## (11-20) HfNbN<sub>2</sub> surface [P-3m1], 4.5 Å film
DFT-LDA results
average DOS within approximately ±0.2 eV of the Fermi level: 0.702 states/eV per atom

## MgTaNbO<sub>6</sub> [P-42<sub>1</sub>m], neutral antisite niobium on the tantalum sublattice, 36-atom cell, from the pure elements
GGA-PBEsol results
formation enthalpy: 0.61 eV

## (1 0 1) CoNiSi<sub>4</sub> surface [P4/mmm], 12.4 Å film
PET-OMAD-S (machine-learned potential) results
γ<sub>surf</sub>: 1.49 J m-2

## tetradymite-type Sb<sub>2</sub>SeTe<sub>2</sub>, titanium replacing antimony, 12.5% Ti
GGA-PBE results
remark: doubtful: the moment doesn't fit the electron count, so bands are partly filled on this k-mesh
net spin magnetisation per cell: 0.880 Bohr magnetons
largest local spin magnetic moment μ<sub>spin</sub>: 0.691 Bohr magnetons